Computed values

When rutile-type TiO2 ((101) film strained by 25% of its lattice mismatch with MoO2, P1 phase) is calculated with DFT-PBEsol (remark: not checked against measurements; its symmetry isn't settled), the lowest zone-center optical phonon (24-atom cell, no LO-TO splitting) is 13 cm-1 and the highest zone-center optical phonon (24-atom cell, no LO-TO splitting) is 784 cm-1. We ran DFT (r2SCAN) on polar orthorhombic HfO2 (space group 29) with cation-site Sr at 3.12% and compensating O vacancies on 1.56% of the O sublattice (cell and ions relaxed to zero stress, single Hf31SrO63 SQS cell) (remark: not checked against measurements) and found that its Hill bulk modulus is 210 GPa and its Hill shear modulus is 110 GPa. When a Zn atom (bonded to 5 O at 1.96 to 2.30 Å) in melt-quenched amorphous InGaZnO4 (quench rate 3 K/ps) (non-defective cell, melt-quench realization 5) is calculated with LAK on r2SCAN geometries (remark: such values missed their lab check; a learned potential made the glass; the sign means little, as η is near 1), the quadrupole coupling C_Q of ⁶⁷Zn is 20.5 MHz. When the symmetrical Σ3 (112) tilt boundary about [1-10] in fcc copper is calculated with DFT (r2SCAN) (remark: not checked against measurements), the work of separation is 2.94 J/m². When Cu substituting for Ta in Ta4N3 in I4/mmm, #139 (chemically ordered alloy, lowest inequivalent site, X-rich limits defined by the pure elements or by vacancies becoming spontaneous, ignoring other phases) is calculated with DFT (r2SCAN) (remark: not checked against measurements), the solution energy (Ta-rich, Cu from bulk Cu) is 1.25 eV and the solution energy (N-rich, Cu from bulk Cu) is 0.97 eV. When a surface Hf atom (bonded to 6 O, and to O of the adsorbate; 1.6 Å below the adsorbate-free surface's top heavy atom) beside reacted acetic acid (split into C2H3O2 (on Hf) and H (on N)) on aminated monoclinic HfO2(001) (bridging NH2: 3.8 nm⁻², bridging OH: 3.8 nm⁻²) (surface coverage 0.95 nm⁻²) is calculated with r2SCAN ΔSCF on r2SCAN+rVV10 geometries (remark: its lab check passed, but had no case like this; the surface is metastable, as it has a lower form; other products may be lower; less sure for a transition metal in a compound), the core-level Hf 4f7/2 binding-energy shift (relative to the substrate's own line) is 0.15 eV, the initial-state part of the Hf 4f7/2 shift (relative to the substrate's own line) is 0.03 eV and the final-state (screening) part of the Hf 4f7/2 shift (relative to the substrate's own line) is 0.12 eV. When the gas-phase dissociative electron attachment e⁻ + AlPhCl → AlCl + Ph⁻ is calculated with PBE0-D3(BJ)//ωB97X-D3(BJ) (remark: not checked against measurements), the thermochemical threshold energy at 0 K is 1.06 eV. We ran HSE06 on r2SCAN geometries on an O atom (bonded to 2 In, 1 Ga and 1 Zn at 1.88 to 2.37 Å) in amorphous mixed oxide of indium, gallium and zinc in the atomic proportions 4:2:3 (non-defective cell, melt-quench realization 3) (remark: such values missed their lab check; a learned potential made the glass) and found that its quadrupole coupling C_Q of ¹⁷O is -2.21 MHz. When the reaction Ru(C2H5)Cp(CO)2* → Ru(cyclo[CCHCHCHCH])(C2H5)(CO)2* + H* on Ru(0001) precovered with 10.1 O per nm² (A = 1.59 nm²) is calculated with harmonic transition-state theory on optB88-vdW//rev-vdW-DF2 (remark: the same calculation in rev-vdW-DF2 missed its lab check on clean surfaces' barriers; may be too fast, as any rise to the separated fragments isn't counted), the log10 of the forward rate constant in s⁻¹ (200 °C) is 4.8, the log10 of the forward rate constant in s⁻¹ (300 °C) is 6.6 and the log10 of the forward rate constant in s⁻¹ (400 °C) is 7.8. We ran transition-state theory on optB88-vdW//r2SCAN+rVV10 on the reaction [C8H17S]* + Mo(CO)6 → [C8H17S]Mo(CO)5* + CO at a full inhibitor layer of 1-octanethiol (bound by OctSH → C8H17S* + ½ H2; 5.9 per nm²) on bare Mo(110) (1.54 nm² cell, gas at 10 Pa) (remark: not checked against measurements; a higher saddle may lie on the way; from a constrained structure, not a true saddle; the top may be a constrained point on the way into the layer; with estimated vibrations) and found that its Arrhenius activation energy of the reaction from the adsorbed state (250 °C) is 3.84 eV, its log10 of the rate constant of the reaction from the adsorbed state in s⁻¹ (250 °C) is -28.0 and its log10 of the reaction probability per collision (250 °C) is -40.8. When an isolated neutral Sb–Xe atom pair (lowest-energy spin-unrestricted solution found) is calculated with scalar-relativistic r2SCAN, the expectation value of S² (0.35 Å apart) is 3.75, the expectation value of S² (0.4 Å apart) is 3.76, the expectation value of S² (0.45 Å apart) is 0.75, the expectation value of S² (0.5 Å apart) is 0.75, the expectation value of S² (0.6 Å apart) is 3.76 and the expectation value of S² (0.7 Å apart) is 0.76. When a Cl atom (bonded to Si of the surface) of reacted SiMe3Cl (split into C3H9Si (on Si) and Cl (on Si)) on bare, unpassivated NiSi(010) (space group No. 62, Pnma setting, b shortest) (surface coverage 0.89 nm⁻²) is calculated with RPBE ΔSCF on r2SCAN+rVV10 geometries (remark: its lab check passed, but had no case like this; the thin slab distorts; the surface is metastable, as it has a lower form; other products may be lower), the core-level Cl 2p3/2 binding energy (from the Fermi level, calibrated to one measured line) is 198.68 eV.